Calculated properties

Calculations on Ru substituting for Co (next to 6 Co, 1 Ge and 6 Si) in Co4GeSi3 in R3 (1 in 16) with DFT (PBEsol) yield a lattice parameter a of 6.285 Å, a c-axis lattice parameter of 7.757 Å, an avg. dopant–NN distance (13 neighbors) of 2.589 Å and a ΔV/V (per-atom volumes) of 1.533 %.